Computed values

## Ru (space group P63/mmc), interstitial Ru at the prismatic ⟨a⟩ edge dislocation, Burgers vector 1/3⟨11-20⟩, line along [0001], glide plane (1-100), one defect per 8.5 Å of line
DFT-PBEsol results
core-centre distance of the minimum-energy site: 1.7 Å
excess Voronoi volume of its most stable site in the clean dislocation core: 10.8 %

## amorphous mixed oxide of indium, gallium and zinc in the atomic proportions 1:3:2, Ga atom (bonded to 5 O; 3.55 Å from the defect) at an O vacancy holding one H (charge +1; as H on metal; the missing O was bonded to 3 Ga and 1 Zn; nearest metals Ga at 1.8 Å, Ga at 2.2 Å, Ga at 2.3 Å, Zn at 2.3 Å and Ga at 2.9 Å)
LAK on r2SCAN geometries results
remark: such values missed their lab check; a learned potential made the glass; the sign means little, as η is near 1
quadrupole interaction constant C_Q of the ⁷¹Ga nucleus: -5.5 MHz

## bare (100) face of TiC, butanethiol adsorbed, 1.21 nm² cell
optB88-vdW//r2SCAN+rVV10 results
remark: not checked against measurements
molecular ΔE_ads (negative for binding): -1.07 eV

## formation of [Cu(C3H3NS)(H2O)3]⁺ from [Cu(H2O)4]⁺ and C3H3NS in aqueous solution with release of H2O, ligand, in any protonation state: thiazole
ωB97M-V/SMD//B3LYP-D4 with 12 explicit outer waters results
remark: this method missed its lab check; the method's mean absolute error on like measurements is 1.8 log units
log10 of the association constant at 25 °C: 5.2
standard reaction Gibbs energy at 25 °C: -29.9 kJ mol⁻¹